{"formula": "CsGeSbI6", "sg": "P312", "xc": "vdW-DF2", "remark": "doubtful: it relaxed to a cell whose proportions differ from the given one's by over 8%", "directional harmonic mean hole mass ⟨1/mh*⟩⁻¹ [m_0]": 1.863}